DFT results

LDA (VWN) predicts that MnFe2Co9 (P4/mmm) has a magnetic moment of 1.6 μB per atom.